Relaxed structures from a DFT study of interstitial H near the interface of HfO2 on GaAs(110)

They can include metastable forms and reference structures, such as a clean host or a free molecule. Learned potentials proposed many of the starting structures, and made any amorphous part.

A periodic cell (As48Ga48H5Hf39O78, charge -1), relaxed in r2SCAN:
218
Lattice="11.3358 0 0 0 12.0234 0 -0.0142 0.5917 27.5038" pbc="T T T"
As 7.111 0.093 0.019
Ga 8.336 2.211 0.134
As 1.276 0.076 0.324
Ga 2.883 2.008 0.421
As 1.402 4.003 0.428
As 7.121 4.315 0.403
Ga 8.73 10.35 0.514
Ga 2.674 10.116 0.571
Ga 2.77 5.953 0.731
Ga 8.642 6.144 0.698
As 1.355 8.014 0.71
As 7.416 8.268 0.672
Ga 5.896 0.171 2.208
As 9.912 2.139 2.231
Ga 0.087 0.192 2.435
As 4.367 2.112 2.403
Ga 5.768 4.149 2.427
As 4.362 10.219 2.356
Ga 0.067 4.06 2.454
As 4.403 6.175 2.493
Ga 5.757 8.218 2.499
As 10.071 6.129 2.622
As 10.023 10.22 2.575
Ga 0.019 8.192 2.703
Ga 8.583 2.14 4.317
As 1.513 0.19 4.445
As 7.142 0.151 4.359
Ga 2.998 2.145 4.436
As 1.541 4.134 4.418
Ga 2.952 10.224 4.407
As 7.148 4.129 4.459
Ga 8.541 6.137 4.521
Ga 2.934 6.168 4.473
As 7.162 8.177 4.5
Ga 8.558 10.199 4.515
As 1.553 8.197 4.567
Ga 5.757 0.165 6.381
As 9.993 2.17 6.352
Ga 0.093 4.165 6.399
As 4.325 10.199 6.441
Ga 0.087 0.178 6.459
As 4.338 2.156 6.48
Ga 5.748 4.159 6.467
As 4.34 6.171 6.491
As 10.001 6.172 6.482
Ga 0.084 8.184 6.532
Ga 5.736 8.191 6.482
As 10.008 10.189 6.497
Ga 8.575 2.18 8.365
As 1.513 4.184 8.393
Ga 2.893 10.209 8.45
As 7.174 12.182 8.377
Ga 2.901 2.161 8.471
As 7.148 4.176 8.472
Ga 2.923 6.188 8.5
Ga 8.568 6.184 8.474
As 1.502 8.181 8.523
As 7.152 8.199 8.481
Ga 8.602 10.184 8.506
As 1.465 12.2 8.501
As 10.027 2.206 10.347
Ga 5.723 12.196 10.347
Ga 0.114 4.204 10.377
As 4.284 2.159 10.488
Ga 5.675 4.182 10.453
As 4.305 6.213 10.534
As 9.981 6.177 10.468
Ga 0.104 8.148 10.543
Ga 5.694 8.238 10.458
As 4.248 10.222 10.476
As 10.043 10.164 10.519
Ga 0.071 12.21 10.552
As 7.314 12.2 12.216
Ga 8.539 2.289 12.259
As 1.561 4.185 12.346
As 7.069 4.201 12.446
Ga 8.423 6.224 12.367
As 7.066 8.243 12.458
Ga 8.606 10.139 12.5
Ga 2.779 10.22 12.503
Ga 2.94 2.139 12.582
As 1.489 8.128 12.59
Ga 3.009 6.16 12.669
As 1.399 12.239 12.653
Ga 5.703 12.121 13.94
As 10.051 2.364 14.21
Ga 0.019 4.527 14.16
As 9.69 6.258 14.421
Ga 11.192 8.218 14.431
As 4.194 10.244 14.416
Ga 5.719 4.177 14.525
Ga 5.688 8.264 14.512
As 4.367 2.08 14.561
Ga 11.138 12.248 14.641
As 9.809 10.214 14.682
As 4.343 6.2 14.76
H 9.001 2.421 15.301
O 1.191 5.12 15.421
O 6.525 11.723 15.589
H 6.642 8.5 15.722
O 7.026 4.146 15.957
O 0.393 8.058 16.328
O 0.06 0.743 16.523
Hf 4.351 11.978 16.621
Hf 8.32 5.653 16.743
Hf 1.527 6.293 16.865
O 8.65 7.939 17.207
O 9.056 3.859 17.316
Hf 10.232 9.113 17.347
O 6.516 6.331 17.418
Hf 7.22 11.649 17.393
O 3.053 1.232 17.468
O 5.828 1.231 17.464
O 2.718 10.793 17.463
Hf 6.902 2.904 17.63
O 3.204 7.525 17.62
O 8.496 1.356 17.69
Hf 10.362 2.364 17.67
O 2.858 4.957 17.724
O 5.06 3.814 17.829
O 5.355 10.551 17.751
O 8.972 10.71 17.834
O 0.177 5.555 18.047
Hf 4.617 5.976 17.99
Hf 1.268 12.213 18.071
O 1.046 2.494 18.212
Hf 3.179 3.057 18.395
Hf 3.686 9.337 18.468
O 8.686 5.995 18.738
O 0.085 10.437 18.657
Hf 7.402 7.628 18.919
O 10.769 0.957 19.146
O 10.602 7.972 19.057
O 5.262 7.828 19.181
O 7.203 11.849 19.494
Hf 9.267 11.744 19.648
O 7.133 3.263 19.66
O 10.382 3.496 19.698
Hf 10.499 5.957 19.661
O 2.142 9.098 19.855
O 7.67 9.34 19.872
O 1.896 0.703 19.994
O 4.313 2.176 20.035
O 4.901 5.269 19.955
O 2.208 3.782 20.05
O 4.172 10.441 20.197
Hf 0.147 9.183 20.379
Hf 0.684 2.436 20.459
Hf 6.246 10.522 20.666
O 7.238 6.871 20.799
O 8.888 1.294 21.003
Hf 8.738 3.442 20.968
Hf 5.496 3.497 20.972
O 0.63 6.426 21.028
O 10.127 10.638 21.082
Hf 3.468 0.614 21.24
O 9.349 5.332 21.247
Hf 5.239 6.866 21.218
O 3.256 7.095 21.423
Hf 2.235 5.207 21.547
O 5.401 12.147 21.63
O 10.037 8.102 21.676
Hf 3.103 9.194 21.734
O 5.262 8.889 21.848
O 0.098 1.322 22.107
O 0.855 3.726 22.116
O 7.159 4.367 22.123
O 4.042 4.281 22.2
O 1.123 8.937 22.236
O 7.547 10.927 22.322
O 2.845 1.883 22.583
Hf 8.06 6.291 22.629
O 3.023 11.083 22.565
O 5.881 2.36 22.729
Hf 9.175 9.617 22.745
Hf 9.596 0.943 22.912
O 9.253 3.034 22.896
O 5.856 6.58 23.08
Hf 0.143 7.27 23.058
O 7.719 8.317 23.339
O 1.713 5.913 23.358
Hf 6.228 12.282 23.431
O 9.909 6.106 23.624
Hf 0.895 2.452 23.758
O 10.003 11.18 23.817
Hf 4.175 3.079 23.942
Hf 5.762 8.567 23.927
O 3.512 8.805 23.91
O 7.854 1.179 24.089
Hf 7.507 3.251 24.052
O 10.22 8.637 24.195
O 5.513 10.582 24.26
O 4.561 0.968 24.494
O 7.739 5.326 24.539
O 10.678 1.48 24.647
Hf 3.392 11.409 24.551
O 3.936 5.067 24.656
O 1.689 12.462 24.668
O 2.382 3.217 24.858
O 0.131 4.26 24.887
O 5.828 3.509 25.097
O 0.85 7.307 25.144
Hf 2.003 5.268 25.26
O 0.938 9.903 25.323
Hf 9.74 5.11 25.37
Hf 11.285 11.7 25.41
Hf 5.599 5.571 25.627
O 5.704 7.57 25.591
Hf 2.519 8.57 25.624
O 8.798 3.358 25.792
Hf 10.73 8.589 26.088
O 3.09 6.806 26.336
O 3.416 10.323 26.292
O 9.776 6.789 26.583
O 10.021 10.445 26.624
H 3.892 2.453 26.765
H 6.533 8.77 26.956
H 4.619 5.114 27.143

A periodic cell (As48Ga48H5Hf39O78, charge -1), relaxed in r2SCAN:
218
Lattice="11.3358 0 0 0 12.0234 0 -0.0142 0.5917 27.5038" pbc="T T T"
Ga 8.179 2.277 0.092
As 1.258 0.067 0.314
As 6.897 4.408 0.29
Ga 8.685 10.341 0.431
Ga 2.802 2.024 0.468
As 1.212 3.936 0.485
Ga 8.544 6.176 0.58
As 7.29 8.291 0.609
Ga 2.669 10.109 0.569
As 1.308 8.052 0.738
Ga 2.488 5.921 0.928
Ga 5.839 0.164 2.205
As 9.759 2.133 2.226
Ga 11.325 0.197 2.393
As 4.3 2.105 2.427
Ga 5.657 4.171 2.421
As 4.301 10.225 2.384
Ga 11.245 4.031 2.508
As 4.28 6.172 2.532
Ga 5.666 8.21 2.49
As 9.927 10.214 2.537
As 9.937 6.128 2.562
Ga 11.253 8.183 2.69
Ga 8.487 2.123 4.331
As 7.057 0.14 4.368
As 1.414 0.193 4.423
Ga 2.906 2.144 4.447
As 1.443 4.134 4.432
As 7.071 4.129 4.434
Ga 2.857 10.222 4.408
Ga 8.462 6.139 4.501
Ga 2.841 6.169 4.519
As 7.083 8.172 4.486
Ga 8.482 10.196 4.498
As 1.452 8.194 4.565
Ga 5.673 0.154 6.386
As 9.917 2.164 6.355
Ga 0.018 4.158 6.419
As 4.238 10.191 6.441
Ga 0.013 0.174 6.455
As 4.261 2.152 6.482
Ga 5.674 4.154 6.455
As 4.27 6.167 6.509
As 9.927 6.166 6.469
Ga 0.008 8.18 6.538
Ga 5.663 8.19 6.476
As 9.934 10.184 6.486
Ga 8.51 2.171 8.37
As 1.451 4.178 8.403
As 7.108 12.174 8.374
Ga 2.839 2.155 8.481
As 7.086 4.168 8.461
Ga 2.862 6.181 8.516
Ga 8.506 6.177 8.467
As 1.439 8.172 8.523
As 7.09 8.194 8.473
Ga 2.828 10.2 8.458
Ga 8.54 10.179 8.503
As 1.402 12.193 8.496
As 9.973 2.198 10.347
Ga 0.061 4.193 10.388
Ga 5.673 12.185 10.351
As 4.237 2.15 10.492
Ga 5.63 4.171 10.455
As 4.262 6.202 10.534
As 9.929 6.169 10.462
Ga 0.053 8.139 10.545
Ga 5.649 8.23 10.462
As 4.199 10.212 10.477
As 9.994 10.155 10.514
Ga 0.022 12.203 10.555
As 7.281 12.185 12.209
Ga 8.497 2.278 12.266
As 1.52 4.17 12.352
Ga 8.387 6.212 12.372
As 7.029 4.192 12.452
As 7.028 8.23 12.462
Ga 8.573 10.123 12.507
Ga 2.747 10.213 12.51
Ga 2.911 2.131 12.595
As 1.461 8.117 12.579
Ga 2.974 6.143 12.662
As 1.366 12.232 12.653
Ga 5.692 12.112 13.945
As 10.012 2.338 14.215
Ga 11.324 4.498 14.175
As 9.672 6.244 14.42
Ga 11.186 8.194 14.429
As 4.173 10.238 14.418
Ga 5.698 4.172 14.549
Ga 5.65 8.245 14.516
As 4.352 2.07 14.57
As 9.801 10.195 14.683
Ga 11.128 12.235 14.653
As 4.292 6.19 14.759
H 8.962 2.394 15.303
O 1.166 5.062 15.444
O 6.535 11.713 15.587
H 6.614 8.463 15.723
O 7.029 4.145 15.967
O 0.418 8.021 16.311
O 0.098 0.739 16.52
Hf 4.378 11.953 16.622
Hf 8.336 5.641 16.758
Hf 1.58 6.263 16.846
O 8.67 7.913 17.226
O 9.071 3.836 17.312
Hf 10.257 9.088 17.332
Hf 7.237 11.621 17.394
O 3.099 1.22 17.47
O 5.87 1.215 17.469
O 6.538 6.318 17.457
O 2.771 10.782 17.491
Hf 6.939 2.887 17.64
O 3.261 7.502 17.648
O 8.547 1.326 17.74
Hf 10.408 2.361 17.681
O 2.904 4.933 17.729
O 5.398 10.522 17.731
O 8.986 10.671 17.833
O 5.11 3.811 17.865
O 0.245 5.543 18.062
Hf 4.651 5.958 18.055
Hf 1.314 12.206 18.069
O 1.095 2.489 18.209
Hf 3.23 3.036 18.406
Hf 3.747 9.315 18.494
O 0.12 10.43 18.622
O 8.742 5.975 18.755
Hf 7.439 7.591 18.961
O 10.67 7.96 19.032
O 10.836 0.94 19.147
O 5.301 7.782 19.262
O 7.233 11.792 19.504
Hf 9.312 11.741 19.616
O 7.171 3.255 19.666
O 10.428 3.463 19.674
Hf 10.573 5.971 19.664
O 2.196 9.112 19.852
O 7.732 9.282 19.939
O 1.971 0.706 19.987
O 4.397 2.176 20.043
O 4.899 5.26 20.019
O 2.278 3.746 20.073
O 4.297 10.34 20.226
Hf 0.207 9.185 20.348
Hf 0.732 2.417 20.458
Hf 6.334 10.491 20.735
O 7.257 6.791 20.823
Hf 8.793 3.41 20.944
O 8.927 1.276 20.981
Hf 5.553 3.494 21.007
O 0.727 6.398 21.026
O 10.17 10.622 21.049
O 9.444 5.295 21.241
Hf 3.522 0.661 21.266
Hf 5.277 6.839 21.305
O 3.31 7.102 21.502
Hf 2.294 5.168 21.573
O 10.11 8.041 21.64
O 5.435 12.102 21.683
Hf 3.154 9.223 21.767
O 5.332 8.843 21.983
O 0.135 1.295 22.091
O 0.877 3.714 22.108
O 7.226 4.343 22.11
O 1.154 8.952 22.199
O 4.127 4.301 22.278
O 7.624 10.938 22.366
O 3.011 11.144 22.503
O 2.877 1.939 22.573
Hf 8.22 6.283 22.594
Hf 9.256 9.58 22.704
O 5.917 2.337 22.762
Hf 9.632 0.895 22.897
O 9.307 3 22.875
Hf 0.266 7.271 23.053
O 5.907 6.509 23.215
O 7.793 8.291 23.183
O 1.782 5.854 23.387
Hf 6.243 12.264 23.49
O 10.038 6.097 23.625
Hf 0.927 2.423 23.748
O 10.067 11.147 23.797
O 3.396 9.082 23.892
Hf 4.214 3.059 24.002
Hf 7.575 3.209 24.017
Hf 5.876 8.599 24.024
O 7.897 1.159 24.101
O 10.323 8.618 24.154
O 7.861 5.296 24.449
O 5.611 10.557 24.364
O 4.531 0.901 24.479
Hf 3.336 11.279 24.547
O 10.704 1.453 24.623
O 1.714 12.448 24.638
O 3.974 5.053 24.799
O 2.408 3.184 24.871
O 0.158 4.211 24.893
O 5.911 3.637 25.037
O 1.014 7.325 25.132
Hf 5.798 5.779 25.218
Hf 2.01 5.216 25.316
H 6.99 7.447 25.253
Hf 9.804 5.103 25.373
O 4.781 7.642 25.431
O 1.048 9.925 25.382
Hf -0.011 11.661 25.396
Hf 2.828 8.392 25.71
O 8.803 3.378 25.815
Hf 10.874 8.597 26.049
O 3.48 10.261 26.364
O 2.946 6.554 26.606
O 9.813 6.799 26.561
O 10.023 10.404 26.593
H 3.853 2.644 26.824
H 6.354 8.835 26.924
As 7.021 0.695 27.501

A periodic cell (As48Ga48H5Hf39O78, charge -1), relaxed in r2SCAN:
218
Lattice="11.3358 0 0 0 12.0234 0 -0.0142 0.5917 27.5038" pbc="T T T"
As 7.045 0.104 0.007
Ga 8.19 2.269 0.119
As 1.231 0.111 0.322
As 6.882 4.373 0.293
Ga 2.784 2.071 0.449
As 1.304 4.071 0.454
Ga 8.698 10.355 0.47
Ga 8.496 6.168 0.623
As 7.32 8.314 0.649
Ga 2.66 10.155 0.584
Ga 2.661 6.072 0.78
As 1.258 8.089 0.765
Ga 5.829 0.181 2.206
As 9.793 2.179 2.217
Ga 11.33 0.232 2.404
As 4.281 2.117 2.421
Ga 5.644 4.172 2.422
As 4.298 10.239 2.39
Ga 11.295 4.084 2.459
As 4.307 6.2 2.53
Ga 5.674 8.232 2.487
As 9.922 6.128 2.58
As 9.94 10.25 2.567
Ga 11.215 8.19 2.717
Ga 8.498 2.157 4.319
As 1.418 0.21 4.432
As 7.063 0.17 4.364
Ga 2.907 2.159 4.449
As 7.062 4.145 4.437
As 1.449 4.15 4.42
Ga 2.855 10.237 4.408
Ga 2.842 6.182 4.499
Ga 8.45 6.154 4.518
As 7.084 8.196 4.496
Ga 8.478 10.219 4.511
As 1.45 8.204 4.566
Ga 5.676 0.171 6.382
As 9.918 2.18 6.352
Ga 0.019 4.173 6.406
As 4.24 10.206 6.441
Ga 0.013 0.188 6.457
As 4.26 2.165 6.486
Ga 5.668 4.168 6.456
As 4.267 6.184 6.5
As 9.926 6.179 6.476
Ga 0.009 8.192 6.54
Ga 5.665 8.204 6.479
As 9.936 10.198 6.495
Ga 8.508 2.182 8.365
As 1.45 4.188 8.395
As 7.107 12.183 8.376
Ga 2.837 2.164 8.482
As 7.083 4.179 8.461
Ga 2.861 6.191 8.51
Ga 8.504 6.187 8.47
As 1.439 8.183 8.527
As 7.088 8.203 8.479
Ga 2.829 10.211 8.457
Ga 8.539 10.188 8.507
As 1.402 12.203 8.499
As 9.971 2.202 10.344
Ga 0.059 4.199 10.379
Ga 5.672 12.191 10.354
As 4.235 2.155 10.494
Ga 5.627 4.177 10.452
As 4.258 6.208 10.536
As 9.927 6.174 10.465
Ga 0.05 8.144 10.546
Ga 5.646 8.235 10.464
As 4.197 10.217 10.479
As 9.991 10.161 10.52
Ga 0.019 12.208 10.552
As 7.273 12.187 12.22
Ga 8.496 2.278 12.263
As 1.52 4.171 12.343
As 7.03 4.193 12.447
Ga 8.384 6.215 12.372
As 7.024 8.232 12.465
Ga 8.568 10.125 12.51
Ga 2.738 10.211 12.506
Ga 2.909 2.132 12.596
As 1.453 8.117 12.585
Ga 2.97 6.145 12.665
As 1.363 12.233 12.651
Ga 5.672 12.109 13.949
As 10.016 2.336 14.213
Ga 11.322 4.497 14.162
As 9.67 6.241 14.42
Ga 11.175 8.197 14.433
As 4.158 10.232 14.42
Ga 5.697 4.164 14.535
Ga 5.65 8.249 14.519
As 4.34 2.071 14.58
Ga 11.12 12.223 14.64
As 9.785 10.191 14.691
As 4.302 6.186 14.761
H 8.961 2.398 15.296
O 1.167 5.065 15.427
O 6.499 11.685 15.599
H 6.603 8.478 15.732
O 7.032 4.132 15.955
O 0.405 8.024 16.325
O 0.081 0.711 16.517
Hf 4.374 11.927 16.634
Hf 8.336 5.626 16.749
Hf 1.564 6.258 16.839
O 8.666 7.901 17.223
O 9.077 3.83 17.309
O 6.534 6.31 17.428
Hf 10.249 9.073 17.354
Hf 7.249 11.624 17.389
O 3.077 1.189 17.47
O 5.854 1.2 17.472
O 2.743 10.749 17.493
Hf 6.928 2.873 17.617
O 3.236 7.491 17.639
O 8.52 1.326 17.665
Hf 10.389 2.333 17.659
O 2.889 4.923 17.713
O 5.091 3.787 17.841
O 5.384 10.514 17.775
O 8.999 10.678 17.828
O 0.223 5.535 18.044
Hf 4.644 5.947 18.012
Hf 1.292 12.179 18.066
O 1.075 2.465 18.202
Hf 3.206 3.022 18.381
Hf 3.718 9.293 18.496
O 0.097 10.401 18.681
O 8.712 5.955 18.757
Hf 7.422 7.581 18.942
O 10.799 0.923 19.135
O 10.622 7.939 19.067
O 5.287 7.772 19.233
O 7.251 11.804 19.492
O 7.176 3.225 19.649
Hf 9.32 11.687 19.644
O 10.419 3.457 19.681
Hf 10.55 5.933 19.654
O 2.174 9.063 19.884
O 7.716 9.296 19.874
O 1.928 0.675 19.98
O 4.352 2.146 20.016
O 2.251 3.751 20.046
O 4.959 5.243 19.962
O 4.226 10.363 20.222
Hf 0.183 9.131 20.395
Hf 0.724 2.406 20.451
Hf 6.293 10.481 20.661
O 7.264 6.847 20.843
Hf 8.784 3.399 20.949
Hf 5.542 3.451 20.95
O 8.931 1.251 20.992
O 0.686 6.413 21.018
O 10.157 10.585 21.098
Hf 3.499 0.584 21.224
O 9.424 5.288 21.243
Hf 5.27 6.781 21.285
O 3.304 7.061 21.468
Hf 2.25 5.171 21.553
O 5.432 12.106 21.614
O 10.058 8.032 21.714
Hf 3.141 9.162 21.772
O 5.307 8.823 21.889
O 0.15 1.284 22.095
O 0.884 3.697 22.11
O 7.226 4.354 22.115
O 4.115 4.291 22.195
O 1.158 8.911 22.252
O 7.564 10.871 22.331
O 2.897 1.877 22.544
O 3.025 11.065 22.524
Hf 8.194 6.276 22.6
O 5.946 2.329 22.685
Hf 9.213 9.569 22.766
Hf 9.66 0.891 22.899
O 9.321 2.995 22.87
Hf 0.225 7.268 23.127
O 5.889 6.505 23.193
O 1.762 5.88 23.371
O 7.754 8.275 23.36
Hf 6.264 12.284 23.409
O 10.001 6.06 23.64
Hf 0.924 2.413 23.766
O 10.044 11.138 23.814
Hf 4.217 3.047 23.921
Hf 5.794 8.667 23.934
Hf 7.596 3.2 24.022
O 3.577 8.882 24
O 7.907 1.151 24.07
O 10.29 8.613 24.206
O 5.581 10.621 24.313
O 4.589 0.973 24.454
O 7.808 5.332 24.498
Hf 3.39 11.406 24.53
O 10.699 1.442 24.635
O 1.701 12.472 24.631
O 4.003 5.036 24.697
O 2.431 3.199 24.824
O 0.167 4.199 24.898
O 5.906 3.525 25.011
Hf 5.787 5.678 25.2
O 0.915 7.255 25.216
Hf 2.029 5.246 25.277
Hf 9.821 5.092 25.401
O 1.02 9.883 25.401
Hf -0.012 11.644 25.418
O 5.652 7.616 25.567
O 8.803 3.379 25.802
Hf 2.751 8.556 25.872
Hf 10.823 8.56 26.113
O 3.389 10.551 26.309
O 3.113 6.599 26.409
O 9.745 6.788 26.587
O 10.02 10.419 26.61
H 3.845 2.654 26.817
H 6.392 8.867 26.969
H 3.835 8.562 27.397

A periodic cell (As48Ga48H5Hf39O78, net moment 1 μB), relaxed in r2SCAN:
218
Lattice="11.3358 0 0 0 12.0234 0 -0.0142 0.5917 27.5038" pbc="T T T"
As 7.067 0.08 -0.003
Ga 8.297 2.175 0.109
As 1.271 0.11 0.307
Ga 2.86 2.052 0.432
As 1.371 4.053 0.428
As 7.061 4.335 0.418
As 7.224 8.305 0.429
Ga 8.649 10.28 0.502
Ga 2.682 10.156 0.578
Ga 8.528 6.306 0.677
As 1.316 8.078 0.706
Ga 2.688 6.038 0.773
Ga 5.864 0.174 2.198
As 9.865 2.165 2.215
Ga 0.048 0.2 2.411
As 4.323 2.111 2.418
Ga 5.806 8.237 2.414
As 4.349 10.217 2.364
Ga 0.018 4.086 2.453
Ga 5.681 4.163 2.478
As 4.373 6.22 2.489
As 9.974 10.235 2.546
As 9.998 6.131 2.58
Ga 11.287 8.2 2.701
As 7.107 0.16 4.349
Ga 8.542 2.147 4.316
As 1.465 0.196 4.431
Ga 2.942 2.151 4.445
As 1.5 4.151 4.41
Ga 2.913 10.229 4.398
As 7.119 4.145 4.456
Ga 2.899 6.185 4.471
Ga 8.506 6.163 4.513
As 7.128 8.193 4.477
Ga 8.527 10.209 4.504
As 1.506 8.204 4.553
As 9.96 2.177 6.345
Ga 5.718 0.171 6.373
Ga 0.057 4.175 6.397
As 4.286 10.204 6.433
Ga 0.049 0.181 6.455
As 4.299 2.163 6.477
Ga 5.706 4.167 6.465
As 4.306 6.182 6.485
As 9.966 6.179 6.474
Ga 0.048 8.191 6.528
Ga 5.705 8.2 6.464
As 9.972 10.196 6.49
Ga 8.54 2.183 8.36
As 1.482 4.188 8.387
Ga 2.861 10.212 8.447
As 7.14 12.185 8.37
Ga 2.868 2.164 8.473
As 7.115 4.18 8.464
Ga 2.89 6.192 8.498
Ga 8.533 6.189 8.467
As 1.471 8.185 8.516
As 7.117 8.203 8.471
Ga 8.567 10.187 8.501
As 1.433 12.203 8.494
As 9.995 2.205 10.342
Ga 5.695 12.194 10.345
Ga 0.082 4.203 10.371
Ga 5.648 4.181 10.45
As 4.258 2.158 10.489
As 4.279 6.211 10.529
As 9.95 6.177 10.462
Ga 0.072 8.147 10.534
Ga 5.668 8.237 10.454
As 4.221 10.22 10.474
As 10.013 10.163 10.514
Ga 0.041 12.209 10.544
As 7.288 12.192 12.219
Ga 8.511 2.284 12.258
As 1.536 4.178 12.34
As 7.045 4.199 12.446
Ga 8.4 6.221 12.366
As 7.038 8.236 12.46
Ga 8.581 10.13 12.498
Ga 2.754 10.214 12.499
Ga 2.92 2.137 12.586
As 1.467 8.122 12.579
As 1.379 12.235 12.644
Ga 2.985 6.153 12.66
Ga 5.676 12.112 13.938
As 10.03 2.348 14.214
Ga -0.002 4.51 14.155
As 9.675 6.249 14.422
Ga 11.18 8.207 14.421
As 4.164 10.236 14.422
Ga 5.7 4.173 14.525
Ga 5.663 8.257 14.516
As 4.348 2.075 14.573
Ga 11.131 12.233 14.627
As 9.795 10.201 14.685
As 4.312 6.194 14.765
H 8.974 2.401 15.3
O 1.174 5.074 15.429
O 6.49 11.697 15.601
H 6.615 8.489 15.731
O 7.024 4.147 15.959
O 0.395 8.038 16.326
O 0.074 0.735 16.519
Hf 4.364 11.952 16.623
Hf 8.322 5.643 16.745
Hf 1.547 6.278 16.834
O 8.649 7.909 17.229
O 9.059 3.848 17.319
Hf 10.224 9.083 17.334
O 6.519 6.324 17.432
Hf 7.231 11.637 17.386
O 3.073 1.214 17.473
O 5.849 1.218 17.471
O 2.726 10.775 17.483
Hf 10.382 2.357 17.635
Hf 6.914 2.893 17.617
O 3.22 7.52 17.622
O 8.525 1.337 17.685
O 2.87 4.951 17.733
O 5.078 3.803 17.844
O 5.371 10.539 17.795
O 8.973 10.681 17.82
O 0.199 5.552 18.037
Hf 4.624 5.974 18.006
Hf 1.288 12.213 18.061
O 1.071 2.496 18.202
Hf 3.195 3.048 18.382
Hf 3.694 9.316 18.48
O 0.054 10.451 18.687
O 8.69 5.971 18.766
Hf 7.391 7.586 18.949
O 10.802 0.973 19.136
O 10.624 7.96 19.058
O 5.253 7.773 19.238
O 7.252 11.83 19.496
Hf 10.529 5.951 19.643
Hf 9.325 11.726 19.602
O 7.149 3.243 19.66
O 10.408 3.499 19.688
O 2.141 9.089 19.863
O 7.672 9.302 19.877
O 1.914 0.695 19.992
O 4.327 2.159 20.035
O 4.93 5.243 19.971
O 2.24 3.766 20.059
O 4.183 10.4 20.226
Hf 0.705 2.433 20.442
Hf 0.152 9.178 20.375
Hf 6.263 10.515 20.629
Hf 8.765 3.425 20.935
O 7.219 6.851 20.857
O 8.924 1.282 20.981
Hf 5.518 3.465 20.955
O 0.652 6.41 21.037
O 10.117 10.632 21.094
Hf 3.477 0.603 21.24
O 9.392 5.316 21.246
Hf 5.232 6.77 21.302
O 3.267 7.085 21.435
Hf 2.236 5.187 21.556
O 5.418 12.145 21.605
O 10.037 8.07 21.686
Hf 3.11 9.178 21.742
O 5.286 8.839 21.858
O 0.152 1.304 22.098
O 0.869 3.718 22.119
O 7.192 4.373 22.127
O 4.106 4.326 22.222
O 1.132 8.94 22.239
O 7.499 10.855 22.346
O 2.894 1.896 22.581
Hf 8.162 6.276 22.601
O 3.049 11.077 22.582
O 5.919 2.349 22.722
Hf 9.187 9.603 22.744
Hf 9.655 0.918 22.872
O 9.3 3.019 22.863
Hf 0.178 7.27 23.069
O 5.807 6.572 23.248
O 7.735 8.285 23.335
O 1.752 5.909 23.376
Hf 6.241 12.301 23.403
O 9.972 6.076 23.636
Hf 0.914 2.447 23.764
Hf 5.805 8.708 23.848
O 10.009 11.168 23.807
Hf 4.199 3.07 23.948
O 3.55 8.795 23.926
O 7.894 1.156 24.049
Hf 7.586 3.203 24.02
O 10.237 8.624 24.187
O 5.508 10.629 24.288
O 4.582 0.993 24.499
O 7.793 5.336 24.5
O 10.684 1.474 24.628
Hf 3.384 11.442 24.568
O 3.982 5.053 24.739
O 1.692 12.491 24.666
O 2.406 3.235 24.837
O 0.161 4.248 24.907
O 5.9 3.549 25.051
O 0.866 7.304 25.157
Hf 2.021 5.278 25.286
Hf 5.784 5.625 25.272
O 0.947 9.913 25.307
Hf 9.792 5.111 25.401
Hf 11.28 11.695 25.418
O 5.775 7.695 25.613
Hf 2.526 8.574 25.639
O 8.807 3.372 25.786
Hf 10.72 8.594 26.095
O 3.415 10.338 26.289
O 3.114 6.813 26.372
H 6.143 8.18 26.456
O 9.749 6.806 26.58
O 10.019 10.448 26.611
H 3.894 2.61 26.776
H 5.342 5.532 27.17
